Calculated properties

When C9H3Co2FO6 (C2/c) is calculated with r2SCAN+rVV10, the distance to the next valence band of its spin is 0.00 eV.